With DFT (r2SCAN), we obtain for PrMgGe (space group P4/nmm) a ρ<sub>calc</sub> of 5.47 g/cm3, an energy relative to competing phases of 36 meV atom⁻¹ and a total DOS at the Fermi energy of 0.37 per eV per atom. With r2SCANh, we obtain for YZn<sub>16</sub>Hf<sub>7</sub>O<sub>32</sub> (space group C2/m) a ρ<sub>calc</sub> of 6.69 g/cm3 and an energy relative to competing phases of 101 meV atom⁻¹. Calculations on ScNi<sub>4</sub>P<sub>2</sub> (space group P4<sub>2</sub>/mnm) with DFT (LDA) yield a ρ<sub>calc</sub> of 7.03 g/cm3 and a total DOS at the Fermi energy of 0.65 per eV per atom. Calculations on Ca<sub>8</sub>Ge<sub>7</sub>AsO<sub>24</sub> (space group P-1) with r2SCANh yield a ρ<sub>calc</sub> of 5.14 g/cm3 and an energy relative to competing phases of 117 meV atom⁻¹.